{"compound": "HfCl₄ on mono-F-terminated Si(100)-(2×1), both dimer atoms carrying one F each", "system": "coverage 0.85 per nm², reacted: split into HfFCl3 (with F from the surface, on F) and Cl (on Si), 1 Hf-Cl bond opened", "method": "rev-vdW-DF2//r2SCAN+rVV10", "remark": "not checked against measurements; other products may be lower", "reactive adsorption energy from the gas (negative if exothermic) [eV]": -0.66}
{"compound": "AlMe2Cl adsorbed on α-cristobalite SiO2(101) with 4.9 Cl per nm²", "system": "coverage 0.61 per nm², reacted: split into AlCH3Cl2 (with Cl from the surface, on Cl) and CH3 (on Si), 1 Al-C bond opened", "method": "HSE06-D3//r2SCAN+rVV10", "remark": "not checked against measurements; counts from the monomer, though the vapour can be largely dimers; other products may be lower", "reactive adsorption energy from the gas (negative if exothermic) [eV]": -1.40}
{"compound": "clean alpha-phase Al₂O₃(0001) substrate after SiHCl₃ adsorption", "system": "coverage 0.73 per nm², reacted: split into SiHCl2 (on Al and O) and Cl (on Al), 1 Si-Cl bond opened", "method": "RPBE-D3//r2SCAN+rVV10", "remark": "not checked against measurements; other products may be lower", "reactive adsorption energy from the gas (negative if exothermic) [eV]": -2.08}
{"compound": "Si₂Cl₆ on the rutile TiO₂ (110) surface, bare", "system": "coverage 0.87 per nm², reacted: split into Si2Cl4 (on O) and 2 × Cl (on Ti), 2 Si-Cl bonds opened", "method": "r2SCAN+rVV10", "remark": "not checked against measurements; depends on the slab's thickness; other products may be lower", "reactive adsorption energy from the gas (negative if exothermic) [eV]": -3.23}
{"compound": "XeF2 adsorbed on bare monoclinic HfO2(-111)", "system": "coverage 0.76 per nm², reacted: split into Xe (on Hf) and 2 × F (on Hf), 2 Xe-F bonds opened", "method": "rev-vdW-DF2//r2SCAN+rVV10", "remark": "not checked against measurements; other products may be lower", "reactive adsorption energy from the gas (negative if exothermic) [eV]": -2.36}
{"compound": "AlMe3 adsorbed on GaN(0001), with three Cl for every four top Ga atoms", "system": "coverage 0.95 per nm², reacted: split into AlC2H6Cl (with Cl from the surface, unbound) and CH3 (on Ga), 1 Al-C bond opened", "method": "HSE06-D3//r2SCAN+rVV10", "remark": "not checked against measurements; the slab has an unscreened polarization field; counts from the monomer, though the vapour can be largely dimers; other products may be lower", "reactive adsorption energy from the gas (negative if exothermic) [eV]": -1.17}
{"compound": "NF₃ adsorbate on hexagonal La₂O₃(0001) bearing 10.0 OH per nm² from hydroxylation", "system": "coverage 0.83 per nm², reacted: split into NF2 (unbound) and F (on La), 1 F-N bond opened", "method": "ωB97M-V//r2SCAN+rVV10", "remark": "not checked against measurements; one of several forms of this termination; the surface is metastable, as it has a lower form; other products may be lower", "reactive adsorption energy from the gas (negative if exothermic) [eV]": -0.30}
{"compound": "atomic O adsorbed on diamond(111), with one H on each top C atom", "system": "coverage 1.14 per nm², reacted: OH (with H from the surface, on C)", "method": "r2SCAN+rVV10", "remark": "not checked against measurements; other products may be lower", "reactive adsorption energy from the gas (negative if exothermic) [eV]": -4.49}